DFT results

A Ta atom occupying an Al lattice site in purple gold [Fm-3m] (chemical potentials bounded by the elemental phases or spontaneous vacancy formation, competing compounds not considered) was studied in RPBE on r²SCAN geometries (remark: not checked against measurements), where its Ta impurity formation energy in the Au-rich limit, referenced to bulk Ta equals 1.30 eV and its Ta impurity formation energy in the Al-rich limit, referenced to bulk Ta equals 1.93 eV.